β-Ga2O3 in C2/m, Be–H defect pair (Be_{Ga}–H_{i}), charge +1, spin 1/2, on the Ga site with 4 O at a mean 1.84 Å, about C1 symmetry, nucleus: Be with 4 O at 1.58 to 1.79 Å, part of the defect, 1.73 Å from the atom with the most spin by DFT-HSE06 => principal ⁹Be hyperfine coupling smallest in magnitude 0.41 MHz, intermediate-magnitude principal ⁹Be hyperfine value 3.79 MHz, ⁹Be hyperfine eigenvalue with the largest magnitude 4.22 MHz